Simulation summary

compound	symmetry	case	functional	remark	result
Fe₂VO₅	No. 15	-	r²SCAN+U	-	calculated least direct gap 1.33 eV
KBaLaI6	P-31c	-	HSE06	-	calculated band gap 4.41 eV
YOs₂B₂	No. 139	-	r2SCAN	-	energy of formation -0.45 eV per atom
K2CaMnCl6	R-3	-	r²SCAN+U	the magnetic order is undecided	net moment 0.50 μB per atom
TiRe₂Os	No. 216	NM calculation	r2SCAN	-	density 17.23 g/cm³; cohesive energy 7.12 eV/atom; states at Fermi level 0.89 per eV per atom
CaTmNiGe₃	No. 65	compare: mixture	LDA	4f levels left out	volume in LDA 18.61 Å³ per atom; formation energy in LDA -0.713 eV per atom
AgTi₃Te₆	No. 162	-	r²SCAN+rVV10	-	volume 26.7 Å³ per atom
Sr4Mn2Cr2O11	I4mm	-	r2SCAN	-	largest atomic moment 2.94 μB; magnetisation 0.34 T; size of the spin polarisation at Fermi level 29 %; lead of parallel spins over the best other order -74 meV per magnetic atom